- Nb$_{4}$AsP$_{3}$ (space group C2), -1.5% biaxial strain in the (001) plane: DFT-r2SCAN distance from phosphorus to the furthest atom in its first coordination sphere 2.582 Å, strain along the (001) plane normal 0.658 %